Computed values

InSb3SeTe5 (Pm, #6), 2D sheet, 2 monolayers by PBE+D3(BJ) (remark: doubtful) -> VBM depth below vacuum 4.68 eV
NbMoS4, 2D sheet by GFN1-xTB (tight binding) -> average DOS within approximately ±0.4 eV of the Fermi level 0.609 states/eV per atom
MgCd4ZnSeS5 (Pm, #6) by BLYP (remark: doubtful: it includes the strain energy of another functional's geometry) -> E_mix (ref. MgCd4ZnSe6 and MgCd4ZnS6, both Pm) 6.683 meV atom⁻¹
1T-stannic sulfide, 2D sheet, 3 monolayers by r2SCAN+D3(BJ) -> theoretical direct gap E_g,dir 2.062 eV; vs experiment: bulk SnS2 (CdI2 type, P-3m1): smallest direct gap 2.88 eV (single crystal, forbidden direct transitions, optical absorption)
alpha-tin(II) oxide by r2SCAN+rVV10 -> average DOS within approximately ±0.4 eV of the Fermi level 0.037 states/eV per atom
2H-tungsten(IV) sulfide by PET-OMat-S (machine-learned potential) (remark: doubtful: it includes the strain energy of another functional's geometry) -> formation energy from the elements -0.81 eV per atom; vs experiment: formation enthalpy -259.4 kJ/mol (C7, 298.15 K)
(11-20) Ga2AuBi3 surface (P6/mmm, #191), 8.2 Å thick by PBEsol -> surface energy γ 0.37 J m-2
CaTaFe4 (F-43m, #216), neutral Ta vacancy, 24 atoms per supercell by PBEsol -> average DOS within approximately ±0.4 eV of the Fermi level 1.019 states/eV per atom, spin polarisation near the Fermi level -16.17 %, total magnetization of the cell 23.59 μ_B, maximum local spin moment 1.685 μ_B